First-principles data

crystal	system	functional	remark	result
the reaction CHC(O)CHCO* → CC(O)CHCO* + H* on Rh(100)	-	r2SCAN+rVV10//rev-vdW-DF2	not checked against measurements	reaction energy with each species adsorbed separately 0.02 eV
reaction H2* → 2 H* on Al/Ir-terminated IrAl(110) precovered with 3.9 Al per nm²	surface cell area 1.02 nm²	RPBE//rev-vdW-DF2	not checked against measurements	reaction energy with each species adsorbed separately -1.26 eV
the reaction HCHO* → CH2* + O* on Ir(111) precovered with 1.9 (EtCp) per nm²	1.61 nm² cell	r2SCAN+rVV10//rev-vdW-DF2	not checked against measurements; an adsorbed state may be short-lived	reaction energy with each species adsorbed separately -0.19 eV
the reaction SiH3CH3* → SiH2CH3* + H* on Si-terminated tetragonal WSi2(112) precovered with 8.0 Cl per nm²	1.24 nm² cell	optB88-vdW//rev-vdW-DF2	not checked against measurements; the surface itself rearranges; the layer rearranges into a lower form than its reference; the layer rearranges into a higher form than its reference, and a lower one may exist; the layer has a lower arrangement that the search missed; may include a further rebuilding of the surface	reaction energy with each species adsorbed separately 0.24 eV
decomposition of adsorbed CHOH to adsorbed CH and adsorbed OH on Al/Ru-terminated RuAl(110)	-	r2SCAN+rVV10//rev-vdW-DF2	not checked against measurements; the slab's lower magnetic state isn't used	reaction energy with each species adsorbed separately -1.25 eV
bare bixbyite In2O3(111)	etch step *OH + *OH → *O + H2O(g) (H2O forming from OH and a neighbouring OH; once the site has reacted with 2 HCl), 1.78 nm² cell	HSE06-D3(BJ)//r2SCAN+rVV10	not checked against measurements; other bonds change too; the initial surface may have a lower form	reaction energy (to the separated products, at the best site found) 2.07 eV
reaction NH* + O* → OH* + N* on Al/Cu-terminated θ-CuAl2(101)	-	rev-vdW-DF2	not checked against measurements; the surface itself rearranges	reaction energy with each species adsorbed separately 0.71 eV
the reaction SiH3CH3* → CH3* + SiH3* on Si-terminated tetragonal MoSi2(112) precovered with 19.4 Mo per nm²	1.24 nm² cell	optB88-vdW//rev-vdW-DF2	not checked against measurements; an adsorbed state may be short-lived; it may split as it lands; the surface itself rearranges; the layer rearranges into a lower form than its reference	reaction energy with each species adsorbed separately -0.97 eV
Y$_2$Si$_2$O$_7$ glass	reaction Si-O + HF → Si-F + H-O of one molecule with one Si-O bond, typical-bond average, N = 2	PBE0-D3(BJ) on r2SCAN+rVV10 geometries	the same calculation in r2SCAN+rVV10 missed its lab check on reaction energies; a learned potential made the glass; the search is unsure in glasses with a metal; many such bonds gave no path	product-state energy with the free molecule plus empty glass as the zero of energy (negative = more stable) 0.46 eV
Sc$_2$O$_3$ glass	reaction Sc-O + HF → Sc-F + H-O of one molecule with one Sc-O bond, reacting bond 2.11 Å, picked for a low product, attacked Sc CN(O) = 6, leaving O CN(Sc) = 4, angles to the bond 101°/104°/113°	r2SCAN on r2SCAN+rVV10 geometries	the same calculation in r2SCAN+rVV10 missed its lab check on reaction energies; a learned potential made the glass; other bonds change too; the search is unsure in glasses with a metal; the molecule falls apart with no barrier; the attacked bond doesn't fully break	product-state energy with the free molecule plus empty glass as the zero of energy (negative = more stable) -1.76 eV
La$_2$Si$_2$O$_7$ glass	reaction Si-O + HBr → Si-Br + H-O of one molecule with one Si-O bond, at one 1.61 Å bond of the attacked SiO4 unit, selected for low transition-state energy, the leaving O bound to 1 Si and 2 La at 97° and 113° from the bond	r2SCAN+rVV10	this method missed its lab check on reaction energies; a learned potential made the glass; other bonds change too; the search is unsure in glasses with a metal; the molecule splits at another bond first; the attacked bond doesn't fully break	product-state energy with the free molecule plus empty glass as the zero of energy (negative = more stable) 0.21 eV
As$_2$Se$_3$ glass	reaction Se-Se + HF → Se-F + H-Se of one molecule with one Se-Se bond, typical-bond average, N = 3	PBE0-D3(BJ) on r2SCAN+rVV10 geometries	the same calculation in r2SCAN+rVV10 missed its lab check on reaction energies; a learned potential made the glass; many such bonds gave no path; at some sites the attacked bond doesn't fully break	product-state energy with the free molecule plus empty glass as the zero of energy (negative = more stable) 1.49 eV
otherwise clean Ge(001)-2×1	reaction SiHCl2* → SiCl2* + H* (decomposition of an adsorbed fragment; the group's H moves to a surface Ge atom that is two bonds from its site, and its Si atom bonds to a surface Ge atom that is two bonds from its site) at the two atoms of one dimer (Ge-SiHCl2 and Ge-H), 2.56 nm² cell	r2SCAN+rVV10	not checked against measurements; a state with two lone dangling bonds may have a lower, spin-polarized form	reaction energy (negative = exothermic) -0.02 eV
reaction Mo(HN(CH3)2)(N(CH3)2)3(NH2)* → Mo(N(CH3)2)3(NH2)* + HN(CH3)2* on Mo/N-terminated β-Mo2N(001)	-	RPBE//rev-vdW-DF2	this method puts whole depositions too far uphill	reaction energy with each species adsorbed separately -1.49 eV
HCOOH* → HCOO* + H* on Ru(0001) precovered with 2.0 CH$_2$CHCHCH$_2$/nm²	surface cell area 1.02 nm²	optB88-vdW//rev-vdW-DF2	not checked against measurements	reaction energy with each species adsorbed separately -0.98 eV
*CH$_2$CHCH$_2$ → *CH$_2$CHCH + *H on the Co/Si-terminated CoSi$_2$(110) facet	-	r2SCAN+rVV10//rev-vdW-DF2	not checked against measurements	reaction energy with each species adsorbed separately -0.31 eV
La$_2$O$_3$ glass	reaction La-O + H2 → La-H + H-O of one molecule with one La-O bond, at one representative 2.31 Å La–O bond, attacked La coordinated by 5 O, leaving O by 4 La at 98°, 103° and 124° to that bond	rev-vdW-DF2 on r2SCAN+rVV10 geometries	the same calculation in r2SCAN+rVV10 missed its lab check on reaction energies; a learned potential made the glass; other bonds change too; the search is unsure in glasses with a metal; the attacked bond doesn't fully break	product-state energy with the free molecule plus empty glass as the zero of energy (negative = more stable) 0.54 eV
TiO$_2$ glass	reaction Ti-O + H2S → Ti-SH + H-O of one molecule with one Ti-O bond, typical-bond average, N = 3	r2SCAN on r2SCAN+rVV10 geometries	the same calculation in r2SCAN+rVV10 missed its lab check on reaction energies; a learned potential made the glass; the search is unsure in glasses with a metal; many such bonds gave no path; at some sites the attacked bond doesn't fully break; at some sites it includes a lasting rearrangement of the glass	product-state energy with the free molecule plus empty glass as the zero of energy (negative = more stable) 2.46 eV
clean ($\bar{1}$11) facet of monoclinic ZrO$_2$	reaction ZnEt* → Zn* + Et* (further dissociation; following ZnEt2 → ZnEt* + Et*; the grafted Zn is bonded to one O of the surface), 1.33 nm² surface cell	rev-vdW-DF2//r2SCAN+rVV10	not checked against measurements	reaction energy (negative = exothermic) 2.24 eV
surface reaction CH$_3$OH* → CH$_3$O* + H* over Mo(110) in the presence of 2.3 adsorbed acac groups per nm²	1.75 nm² cell, acac: acetylacetonate	rev-vdW-DF2	not checked against measurements; the layer has a lower arrangement that the search missed	reaction energy with each species adsorbed separately -1.31 eV
α-cristobalite SiO2(101) with 4.9 single silanols per nm²	reaction O-GaEt2* + O3 → O-GaEt(OOOEt)* (oxidant's insertion; following O-H* + GaEt3 → O-GaEt2* + C2H6; the grafted Ga is bonded to one O and one OH of the surface), 1.63 nm² cell	HSE06-D3(BJ)//r2SCAN+rVV10	not checked against measurements	reaction energy from separated reactants to product -3.21 eV; ΔE$_{rxn}$ from the separated reactants to the product, at the most favourable site found -3.39 eV
surface reaction NiCl$_2$* + H* → NiCl* + HCl* on an Al/Ni-terminated NiAl(110) slab precovered with 12.8 H adatoms per nm²	surface cell area 0.94 nm²	RPBE//rev-vdW-DF2	this method puts whole depositions too far uphill; the layer rearranges into a higher form than its reference, and a lower one may exist	reaction energy with each species adsorbed separately 0.45 eV
the reaction CH3C(CH3)OH* → CH3C(CH2)OH* + H* on W(110)	-	r2SCAN+rVV10//rev-vdW-DF2	not checked against measurements	reaction energy with each species adsorbed separately -1.15 eV
reaction Al(CH3CH(CH2)CH3)I2* → Al(CH3CH(CH2)CH3)I* + I* on Al/Cu-terminated η2-CuAl(001) (axes b < c < a)	-	RPBE//rev-vdW-DF2	this method puts whole depositions too far uphill	reaction energy with each species adsorbed separately 0.07 eV